DFT results

tetragonal MgCuGa [I4mm] by MACE-MPA-0 (machine-learned potential) (remark: doubtful: it relaxed to a cell whose proportions differ from the given one's by over 8%; without LO-TO splitting) => top zone-centre optical mode 201 cm-1